Computed values

r2SCAN gives CaMn(BO₃)₂ (R-3) a magnetic moment per atom of 0.00 μB per atom. r2SCAN gives Ba₄Sm₂Cu₅SbO₁₄ (P4/mbm) a shear modulus of 56 GPa and a modulus of elasticity in tension of 146 GPa. r2SCAN gives CsNa₂Ba₂H₅Cl₂ (I4/mmm) a V/N of 21.1 A^3/atom. r2SCAN, for its lowest face predicts that ScWMo₂ (P4/nmm) has a specific surface energy of 0.82 J m⁻² and a work function Φ of 2.88 eV. r2SCAN+rVV10 predicts that yttrium(III) selenide (Fddd) has a magnetic moment per atom of 0.00 μB per atom. r2SCAN predicts that a (100) slab of Zr₃In (I4/mmm) has a vacuum work function of 3.82 eV. r2SCAN+rVV10 gives In₂SnTe (I-42d) a V/N of 35.9 A^3/atom. r2SCAN+rVV10 gives Zn₃Se₂S (Cmc2₁) a bulk modulus B0 of 72 GPa. r2SCAN gives Ni11Ge2BTe3 (Amm2) (remark: the magnetic order is undecided) a largest atom-resolved magnetic moment of 0.25 μB, a magnetization of 0.05 T, a magnitude of the spin polarization at the Fermi level of 10 % and a ferromagnetic stabilization energy relative to the lowest competing magnetic order of -1 meV per magnetic atom. r2SCAN predicts that Rb₂CaCdF₆ (Pmc2₁) has a r2SCAN high-frequency relative permittivity of 2.19. r2SCAN predicts that In₃Zr₆N₄ (P-6m2) has a magnetic moment per atom of 0.00 μB per atom. HSE06 predicts that ZnAl₂SiN₄ (Pc) has an assured m*_DOS,e (HSE06) of 0.34 m_0 and a HSE06 minimum same-k energy spacing from the lowest conduction band to the next near the conduction band minimum (up to 5 eV) of 1.52 eV. r2SCAN predicts that a (110) slab of barium aluminum tantalate (Fm-3m) has an IP of 6.01 eV. r2SCAN gives the (231) surface of Zr3Se (P42/n) a γ_surf of 1.51 J m⁻². r2SCAN+rVV10 gives ordered IrTe₁.₅Se₁.₅ (Fdd2) an E_f of -0.31 eV per atom. r2SCAN predicts that LaCu₆Ti₈O₂₄ (Pm-3) has an E_f of -2.52 eV per atom. r2SCAN+U gives CuMg11Ni12O24 (Cm) an E_f of -2.05 eV per atom. HSE06 gives Sr₂CaAl₂As₂P₂ (C2/c) a calculated Eg (direct) of 1.95 eV. r2SCAN gives CsLaAu₂As₂ (P6₃/mmc) a V/N of 28.0 A^3/atom. HSE06 gives CuGa₃P₂Se₂ (P-4m2) an E_f of -0.57 eV per atom. PBEsol, at the ground state's structure gives Cs₂NaGdH₄F₂ (Imm2) an estimated depth of the Ce³⁺ 5d level below the conduction band edge of 1.00 eV. r2SCAN gives a (01-15) slab of La₂Ni₂Se (R-3m) (remark: on (01−15), next to La and Ni) a dissociative adsorption barrier of gas-phase N₂ (r2SCAN) of 0.05 eV, a r2SCAN E_act for N₂_ads dissociation of 0.42 eV and a r2SCAN energy of N₂ fragments coadsorbed on neighboring sites of -2.42 eV. r2SCAN predicts that Ge3Te2O12 (P21/c) has a stabilization energy due to electron self-trapping of 0.04 eV and an energy of the self-trapped electron level below the conduction band edge of 1.17 eV. r2SCAN gives KMo₂O₄ (C2/c) a dominant facet family's share of the equilibrium crystal shape (ECS) area of 53 % and an equilibrium morphology sphericity of 0.76.